Computed values

We ran r2SCAN+rVV10 on CsNaZn2Br6 (space group C2/c) and found that its mean Bader charge (Cs) is 0.88 e, its mean Bader charge (Na) is 0.87 e, its mean Bader charge (Zn) is 1.02 e and its mean Bader charge (Br) is -0.63 e.